DFT results

We ran r2SCAN+rVV10 shifted to the HSE06 gap on C$_6$H$_6$O$_7$ (P2$_1$2$_1$2$_1$, no. 19) and found that its refractive index at 589 nm (along a) is 1.71, its refractive index at 589 nm (along b) is 1.56 and its refractive index at 589 nm (along c) is 1.56. We ran r2SCAN+rVV10 shifted to the HSE06 gap on Ba2ZnAsN (P21/m) and found that its refractive index at 589 nm (at 3° from c) is 3.29, its refractive index at 589 nm (nearly perpendicular to the bc plane) is 3.74 and its refractive index at 589 nm (along b) is 4.16. We ran r2SCAN shifted to the HSE06 gap + spin-orbit coupling on Ra$_3$SrTe$_4$ (Cmmm, no. 65) and found that its refractive index at 589 nm (along a) is 2.51, its refractive index at 589 nm (along b) is 2.51 and its refractive index at 589 nm (along c) is 2.50. When K$_2$Li$_2$PaS$_4$ (C2/m, no. 12) is calculated with r2SCAN shifted to the HSE06 gap, the refractive index at 589 nm (at 6° from c) is 2.02, the refractive index at 589 nm (nearly perpendicular to the bc plane) is 2.11 and the refractive index at 589 nm (along b) is 2.13. When CsKSiOS$_2$ (P-1, no. 2) is calculated with r2SCAN+rVV10 shifted to the HSE06 gap, the refractive index at 589 nm (at 38° from a) is 1.78, the refractive index at 589 nm (at 45° from c) is 1.82 and the refractive index at 589 nm (at 44° from b) is 1.94. We ran r2SCAN+rVV10 shifted to the HSE06 gap on C$_{22}$H$_{20}$N$_4$O$_6$ (P-1, no. 2) and found that its refractive index at 589 nm (at 17° from b) is 1.53, its refractive index at 589 nm (nearly perpendicular to the bc plane) is 1.81 and its refractive index at 589 nm (at 17° from c) is 2.39. When Ni$_2$GeSe$_4$ (Pnma, no. 62) is calculated with r2SCAN shifted to the HSE06 gap, the refractive index at 589 nm (along a) is 4.37, the refractive index at 589 nm (along b) is 4.38 and the refractive index at 589 nm (along c) is 4.44. We ran r2SCAN shifted to the HSE06 gap on Na$_2$Cu$_2$Si$_4$O$_{11}$ (P-1, no. 2) and found that its refractive index at 589 nm (at 41° from c) is 1.50, its refractive index at 589 nm (at 32° from a) is 1.58 and its refractive index at 589 nm (at 19° from b) is 1.58. We ran r2SCAN+rVV10 shifted to the HSE06 gap on C$_{12}$H$_{12}$N$_2$OS (P2$_1$, no. 4) and found that its refractive index at 589 nm (along b) is 1.79, its refractive index at 589 nm (at 24° from a) is 1.83 and its refractive index at 589 nm (at 11° from c) is 1.99. When C$_4$H$_{10}$CaN$_2$O$_{10}$ (C2/c, no. 15) is calculated with r2SCAN+rVV10 shifted to the HSE06 gap, the refractive index at 589 nm (at 45° from a) is 1.51, the refractive index at 589 nm (along b) is 1.65 and the refractive index at 589 nm (at 32° from c) is 1.66. When Rb$_2$MnSiS$_4$ (Fddd, no. 70) is calculated with r2SCAN+rVV10 shifted to the HSE06 gap, the refractive index at 589 nm (along a) is 2.05, the refractive index at 589 nm (along b) is 1.93 and the refractive index at 589 nm (along c) is 1.92. We ran r2SCAN shifted to the HSE06 gap on Ba$_2$LaOsO$_6$ (C2/m, no. 12) and found that its refractive index at 589 nm (at 23° from a) is 2.28, its refractive index at 589 nm (at 45° from c) is 2.29 and its refractive index at 589 nm (at 41° from b) is 2.37. When Mg$_2$Si$_5$N$_8$ (Cc, no. 9) is calculated with r2SCAN shifted to the HSE06 gap, the refractive index at 589 nm (along b) is 1.95, the refractive index at 589 nm (at 36° from c) is 1.96 and the refractive index at 589 nm (at 15° from a) is 1.97. We ran r2SCAN shifted to the HSE06 gap on Li$_5$SiN$_3$ (C2/c, no. 15) and found that its refractive index at 589 nm (nearly perpendicular to the bc plane) is 2.06, its refractive index at 589 nm (at 6° from c) is 2.08 and its refractive index at 589 nm (along b) is 2.08. When C$_{17}$H$_{13}$BrN$_4$O$_2$S (P-1, no. 2) is calculated with r2SCAN+rVV10 shifted to the HSE06 gap, the refractive index at 589 nm (at 27° from a) is 1.60, the refractive index at 589 nm (at 51° from b) is 2.04 and the refractive index at 589 nm (at 23° from c) is 2.25. We ran r2SCAN+U+rVV10 shifted to the HSE06 gap on RbSrTiBr6 (Cc) and found that its refractive index at 589 nm (along c) is 1.92, its refractive index at 589 nm (along b) is 1.94 and its refractive index at 589 nm (along a) is 1.96. We ran r2SCAN+rVV10 shifted to the HSE06 gap on C$_8$H$_{16}$Cl$_2$O$_4$Pu (P-1, no. 2) and found that its refractive index at 589 nm (at 29° from b) is 1.72, its refractive index at 589 nm (at 48° from a) is 1.74 and its refractive index at 589 nm (at 36° from c) is 1.79. When C$_8$H$_4$BrN$_2$OTl (P2$_1$/c, no. 14) is calculated with r2SCAN+rVV10 shifted to the HSE06 gap, the refractive index at 589 nm (along b) is 1.84, the refractive index at 589 nm (at 49° from c) is 1.97 and the refractive index at 589 nm (at 12° from a) is 2.41. We ran r2SCAN shifted to the HSE06 gap on Tl$_2$PtU$_3$O$_{12}$ (R-3m, no. 166) and found that its refractive index at 589 nm (across c) is 2.23 and its refractive index at 589 nm (along c) is 2.34. When CsEr5S8 (C2/m) is calculated with r2SCAN+rVV10 shifted to the HSE06 gap, the refractive index at 589 nm (at 16° from c) is 2.34, the refractive index at 589 nm (at 30° from a) is 2.40 and the refractive index at 589 nm (along b) is 2.45. When C$_{13}$H$_{18}$N$_4$O$_3$S (P-1, no. 2) is calculated with r2SCAN+rVV10 shifted to the HSE06 gap, the refractive index at 589 nm (at 34° from b) is 1.55, the refractive index at 589 nm (at 21° from c) is 1.90 and the refractive index at 589 nm (at 25° from a) is 2.18. We ran r2SCAN+U+rVV10 shifted to the HSE06 gap on MgCr$_2$F$_{12}$ (P-1, no. 2) and found that its refractive index at 589 nm (nearly perpendicular to the ab plane) is 1.81, its refractive index at 589 nm (nearly perpendicular to the bc plane) is 1.84 and its refractive index at 589 nm (at 9° from b) is 1.87. We ran r2SCAN shifted to the HSE06 gap on Li2BaCaP2 (P-3m1) and found that its refractive index at 589 nm (across c) is 3.08 and its refractive index at 589 nm (along c) is 3.48. We ran r2SCAN+rVV10 shifted to the HSE06 gap on C10H8O6Zn (C2/c) and found that its refractive index at 589 nm (along b) is 1.65, its refractive index at 589 nm (at 7° from c) is 1.84 and its refractive index at 589 nm (nearly perpendicular to the bc plane) is 1.94.